transition-state theory on rev-vdW-DF2//r2SCAN+rVV10 gives bis(hexafluoroacetylacetonato)copper adsorbed on a-SiO$_2$ with a surface OH coverage of 4.1 per nm² (in-plane cell area 2.90 nm²) (remark: not checked against measurements; one patch of a glass that a learned potential made; the slab has a lower form) an Arrhenius E$_{des}$ for intact molecular desorption at 250 °C of 0.99 eV, a base-10 logarithm of the rate constant for desorption of the intact molecule in s⁻¹ at 150 °C of 6.8, a base-10 logarithm of the rate constant for desorption of the intact molecule in s⁻¹ at 250 °C of 9.1, a base-10 logarithm of the rate constant for desorption of the intact molecule in s⁻¹ at 350 °C of 10.6 and a base-10 logarithm of the rate constant for desorption of the intact molecule in s⁻¹ at 450 °C of 11.7.

transition-state theory on optB88-vdW//r2SCAN+rVV10 predicts that MoO2Cl2 adsorbed on a full inhibitor layer of aniline (bound by aniline → C6H6N* + ½ H2; 2.7 per nm²) on bare W(110) (1.48 nm² cell) (remark: not checked against measurements; with estimated vibrations) has an Arrhenius E$_{des}$ for intact molecular desorption at 400 °C of 2.34 eV, a base-10 logarithm of the rate constant for desorption of the intact molecule in s⁻¹ at 250 °C of -4.5, a base-10 logarithm of the rate constant for desorption of the intact molecule in s⁻¹ at 400 °C of 0.5 and a base-10 logarithm of the rate constant for desorption of the intact molecule in s⁻¹ at 550 °C of 3.7.

transition-state theory on rev-vdW-DF2//r2SCAN+rVV10 predicts that bis(cyclopentadienyl)ruthenium adsorbed on TiN(111), with a full layer of NH in the places of the next N (0.93 nm² cell) (remark: not checked against measurements) has an Arrhenius E$_{des}$ for intact molecular desorption at 250 °C of 0.42 eV, a base-10 logarithm of the rate constant for desorption of the intact molecule in s⁻¹ at 150 °C of 11.5, a base-10 logarithm of the rate constant for desorption of the intact molecule in s⁻¹ at 250 °C of 12.5 and a base-10 logarithm of the rate constant for desorption of the intact molecule in s⁻¹ at 350 °C of 13.1.

transition-state theory on rev-vdW-DF2//r2SCAN+rVV10 predicts that TiBr4 adsorbed on a full inhibitor layer of butanethiol (bound by BuSH → C4H9S* + ½ H2; 5.7 per nm²), less one molecule per cell, on Ru (0001), bare (in-plane cell area 1.57 nm²) (remark: not checked against measurements; it binds more strongly between the inhibitors; the adsorbed precursor is ionized, so this holds only at about one per cell; with estimated vibrations) has an Arrhenius E$_{des}$ for intact molecular desorption at 400 °C of 0.69 eV, a base-10 logarithm of the rate constant for desorption of the intact molecule in s⁻¹ at 250 °C of 10.1, a base-10 logarithm of the rate constant for desorption of the intact molecule in s⁻¹ at 400 °C of 11.6 and a base-10 logarithm of the rate constant for desorption of the intact molecule in s⁻¹ at 550 °C of 12.6.